Computed values

[LDA] TiTe(010) surface [Pnma], film thickness 11.0 Å: electron work function = 4.11 eV
[PET-MAD-S 1.6 (machine-learned potential)] Sn3Pb5S2Se4Te2 [I4/mmm] (remark: doubtful: the cell and its end members may not have kept one structure): mixing enthalpy with respect to P4/mmm Sn4SSe2Te and P4/mmm Pb4SSe2Te = 8.472 meV/atom